{"formula": "antiperovskite Mn3ZnN", "sg": "Pm-3m", "xc": "HSE06", "net spin moment [μB per atom]": 2.24}
{"formula": "V4SnTe8", "sg": "F-43m", "xc": "optPBE-vdW", "net spin moment [μB per atom]": 0.34}